Calculated properties

1. amorphous HfO2 surface with an OH density of 6.7 nm⁻², reaction O-H* + InMe3 → O-InMe2* + CH4 (InMe3 = trimethylindium) at a full inhibitor layer of aniline (bound by aniline + OH* → C6H6N* + H2O; 4.2 per nm²), simulation cell cross-section 1.19 nm²: r2SCAN+rVV10 (remark: one patch of a glass that a learned potential made) reacting H···C separation at the transition state 1.46 angstrom, reacting In···O separation at the transition state 3.30 angstrom, reacting O···H separation at the transition state 1.22 angstrom, reacting In···C separation at the transition state 2.39 angstrom